Calculated properties

Task: estimate the rSCAN result for gallium(II) selenide (GaSe) (space group P6_3/mmc) (remark: doubtful: it includes the strain energy of another functional's geometry).
Answer: formation energy -0.4 eV per atom
Experimentally, GaSe (phase not stated) has a formation enthalpy of -146.4 kJ/mol, or -0.7587 eV/atom (298 K).

Task: estimate the LDA result for the Fe-Co-Mn-Ni compound Fe4Co6MnNi5 (space group Fmmm) (remark: doubtful).
Answer: formation energy 0.0 eV per atom

Task: estimate the r2SCAN result for ordered SnS0.5Se0.5 (space group R-3m) (remark: doubtful: it includes the strain energy of another functional's geometry).
Answer: formation energy -0.4 eV per atom

Q: What does r2SCAN give for the Co-Cu compound CoCu (space group P-6m2) (remark: doubtful: it includes the strain energy of another functional's geometry)?
A: The formation energy is 0.1 eV per atom.

Q: What does PBE give for A15 V3Sn (space group Pm-3n)?
A: The formation energy is -0.1 eV per atom.
When V3Sn (Pm-3n) is measured, the formation enthalpy is -66.9 kJ/mol (cubic, 298 K).

Task: estimate the r²SCAN+rVV10 result for a two-dimensional crystal of alpha-stannous oxide (1 ML) (remark: doubtful: it includes the strain energy of another functional's geometry).
Answer: formation energy -1.4 eV per atom

Task: estimate the WC result for CaHgF2I2 (space group R-3m).
Answer: formation energy -2.2 eV per atom

Task: estimate the MACE-MPA-0+D3(BJ) (machine-learned potential) result for the zinc indium gallium oxide Zn2InGa3O8 (space group Cm).
Answer: formation energy -1.9 eV per atom

Q: What does LDA give for ordered In0.5Ga0.5Te (space group I222)?
A: The formation energy is -0.2 eV per atom.

Q: What does PBE give for LiCuInGaO4 (space group P3m1)?
A: The formation energy is -1.4 eV per atom.

Task: estimate the r²SCAN+SOC result for Zr3Te2S (space group R32) (remark: doubtful: it includes the strain energy of another functional's geometry).
Answer: formation energy -1.2 eV per atom

Task: estimate the PBE+D3 result for Sn2GeSi3N8 (space group Pm) (remark: doubtful: it includes the strain energy of another functional's geometry).
Answer: formation energy -0.4 eV per atom

Q: What does r2SCAN give for spinel MgRh2O4 (remark: doubtful: it includes the strain energy of another functional's geometry)?
A: The formation energy is -1.5 eV per atom.

Q: What does LAK give for InGa5AsSb5 (space group Cm) (remark: doubtful: it includes the strain energy of another functional's geometry)?
A: The formation energy is -0.3 eV per atom.

Q: What does PET-MAD-S 1.6+D3(BJ) (machine-learned potential) give for chalcopyrite silver aluminum diselenide?
A: The formation energy is -0.7 eV per atom.

Q: What does LDA give for CsRbO6Cl2 (space group R3m) (remark: doubtful: it includes the strain energy of another functional's geometry)?
A: The formation energy is -1.0 eV per atom.